First-principles data

wurtzite gallium mononitride (P63mc), La dopant on a Ga site, charge +1, 1 unpaired electron, no free-carrier scattering, 1e20 defects/cm³, averaged over directions | r2SCAN + T-matrix and Boltzmann transport (remark: this method missed its lab check on dopants that give free carriers; the defect's scattering is probably a little low; leaves out scattering by the defect's spin or reorientation; rough, as its electronic state depends on the k-points; sensitive to a small gap between the defect's levels) | phonon thermal conductivity at 200 K 85.1 W m⁻¹ K⁻¹ | phonon thermal conductivity at 400 K 58.2 W m⁻¹ K⁻¹ | phonon thermal conductivity at 600 K 45.9 W m⁻¹ K⁻¹
zinc-blende carborundum, Li dopant on a Si site, charge -1, 2 unpaired electrons, no free-carrier scattering, 1e20 defects/cm³ | HSE06 (partly with r2SCAN force constants) + T-matrix and Boltzmann transport (remark: the same calculation in r2SCAN missed its lab check on dopants that give free carriers; the defect's scattering is probably a little low; leaves out scattering by the defect's spin or reorientation; may not be converged in the phonon mesh; rough, as its electronic state depends on the k-points) | phonon thermal conductivity at 200 K 347 W m⁻¹ K⁻¹ | phonon thermal conductivity at 400 K 190 W m⁻¹ K⁻¹ | phonon thermal conductivity at 600 K 136 W m⁻¹ K⁻¹
cubic zinc telluride, Sn dopant on a Te site, charge -2, no free-carrier scattering, 1e20 defects/cm³ | r2SCAN + T-matrix and Boltzmann transport (remark: this method missed its lab check on dopants that give free carriers; the defect's scattering is probably a little low; the change in the bonds probably reaches beyond the atoms calculated) | phonon thermal conductivity at 200 K 19.8 W m⁻¹ K⁻¹ | phonon thermal conductivity at 400 K 10.3 W m⁻¹ K⁻¹ | phonon thermal conductivity at 600 K 6.68 W m⁻¹ K⁻¹
IGZO (R3m), Sr dopant on a Zn site, ordered model, neutral, 1e20 defects/cm³, averaged over directions | PBEsol (partly with r2SCAN force constants) + T-matrix and Boltzmann transport (remark: the same calculation in r2SCAN missed its lab check; the real, disordered material conducts heat much less well) | phonon thermal conductivity at 200 K 23.3 W m⁻¹ K⁻¹ | phonon thermal conductivity at 400 K 11.6 W m⁻¹ K⁻¹ | phonon thermal conductivity at 600 K 7.93 W m⁻¹ K⁻¹
beta-trisilicon tetranitride, P dopant on a N site, 6h N site, charge -2, P relaxed off the site, no free-carrier scattering, 1e20 defects/cm³, averaged over directions | r2SCAN + T-matrix and Boltzmann transport (remark: this method missed its lab check on dopants that give free carriers; the defect's scattering is probably a little low; this method makes the pure crystal's conductivity far too high) | phonon thermal conductivity at 200 K 120 W m⁻¹ K⁻¹ | phonon thermal conductivity at 400 K 63.5 W m⁻¹ K⁻¹ | phonon thermal conductivity at 600 K 45.9 W m⁻¹ K⁻¹
bixbyite indium sesquioxide (Ia-3), Na dopant on an In site, C2-symmetric In site, charge -2, no free-carrier scattering, 1e20 defects/cm³ | r2SCAN + T-matrix and Boltzmann transport (remark: this method missed its lab check on dopants that give free carriers; the defect's scattering is probably a little low; the change in the bonds probably reaches beyond the atoms calculated) | phonon thermal conductivity at 200 K 20.0 W m⁻¹ K⁻¹ | phonon thermal conductivity at 400 K 9.03 W m⁻¹ K⁻¹ | phonon thermal conductivity at 600 K 6.08 W m⁻¹ K⁻¹
magnesium monoxide (Fm-3m), Hf dopant on a Mg site, charge +1, 1 unpaired electron, no free-carrier scattering, 1e20 defects/cm³ | PBEsol (partly with r2SCAN force constants) + T-matrix and Boltzmann transport (remark: the same calculation in r2SCAN missed its lab check on dopants that give free carriers; the defect's scattering is probably a little low; leaves out scattering by the defect's spin or reorientation; the force constants are rough; sensitive to a small gap between the defect's levels) | phonon thermal conductivity at 200 K 40.0 W m⁻¹ K⁻¹ | phonon thermal conductivity at 400 K 25.6 W m⁻¹ K⁻¹ | phonon thermal conductivity at 600 K 17.9 W m⁻¹ K⁻¹
monoclinic hafnium dioxide (P21/c), Ni dopant on a Hf site, charge -2, 2 unpaired electrons, no free-carrier scattering, 1e20 defects/cm³, averaged over directions | PBEsol (partly with r2SCAN force constants) + T-matrix and Boltzmann transport (remark: the same calculation in r2SCAN missed its lab check on dopants that give free carriers; the defect's scattering is probably a little low; leaves out scattering by the defect's spin or reorientation; the host's anharmonic force constants fit less well than usual) | phonon thermal conductivity at 200 K 15.7 W m⁻¹ K⁻¹ | phonon thermal conductivity at 400 K 8.22 W m⁻¹ K⁻¹ | phonon thermal conductivity at 600 K 5.76 W m⁻¹ K⁻¹
cubic indium monophosphide (F-43m), Ni dopant on an In site, charge -1, 2 unpaired electrons, no free-carrier scattering, 1e20 defects/cm³ | r2SCAN + T-matrix and Boltzmann transport (remark: this method missed its lab check on dopants that give free carriers; the defect's scattering is probably a little low; leaves out scattering by the defect's spin or reorientation) | phonon thermal conductivity at 200 K 22.8 W m⁻¹ K⁻¹ | phonon thermal conductivity at 400 K 14.3 W m⁻¹ K⁻¹ | phonon thermal conductivity at 600 K 10.6 W m⁻¹ K⁻¹
wurtzite beryllium monoxide, As dopant on an O site, neutral, 1 unpaired electron, 1e20 defects/cm³, averaged over directions | PBEsol (partly with r2SCAN force constants) + T-matrix and Boltzmann transport (remark: the same calculation in r2SCAN missed its lab check; leaves out scattering by the defect's spin or reorientation; from a small supercell, whose images affect the defect strongly; rough, as an atom is too loosely held to be harmonic) | phonon thermal conductivity at 200 K 105 W m⁻¹ K⁻¹ | phonon thermal conductivity at 400 K 95.9 W m⁻¹ K⁻¹ | phonon thermal conductivity at 600 K 76.4 W m⁻¹ K⁻¹
diamond (carbon), interstitial Fe atom, charge +2, no free-carrier scattering, 1e20 defects/cm³ | PBEsol (partly with r2SCAN force constants) + T-matrix and Boltzmann transport (remark: the same calculation in r2SCAN missed its lab check on dopants that give free carriers; from a small supercell, whose images affect the defect strongly) | phonon thermal conductivity at 200 K 586 W m⁻¹ K⁻¹ | phonon thermal conductivity at 400 K 311 W m⁻¹ K⁻¹ | phonon thermal conductivity at 600 K 287 W m⁻¹ K⁻¹